Simulation summary

orthorhombic CeIrAl4 (space group Cmcm) was studied in r2SCAN, where its net magnetization equals 0.14 μ_B/atom.
rhombohedral BAsO3 (space group R3c) was studied in r2SCAN+rVV10, where its heat of formation equals -1.86 eV/atom.
Within PBE, monoclinic Li2CoGeO4 (space group Pc) is found to have a cell volume per atom of 11.2 A^3/atom.
CaNiF6 (space group R-3) was studied in r2SCAN, where its heat of formation equals -2.68 eV/atom.